Calculated properties

* Co3Cu4Pt (space group P3m1, No. 156): revPBE density of states within about 0.2 eV of the Fermi level 0.603 states/eV per atom, spin polarisation near the Fermi level -46.32 %, largest spin moment on one atom 1.641 μB
* MoVTe4 (space group P-6m2, No. 187), +1.5% biaxial strain in the (0001) plane, other dimensions held: GGA-PBEsol density of states within about 0.2 eV of the Fermi level 0.237 states/eV per atom, spin polarisation near the Fermi level -37.20 %, largest spin moment on one atom 1.061 μB
* CdZnSn2O6 (space group R3, No. 146), -1% biaxial strain in the (0001) plane: GGA-PBE electron effective mass 0.17 m_e
* HfZr4S10 (space group R-3m, No. 166): GGA-PBE formation energy -1.28 eV/atom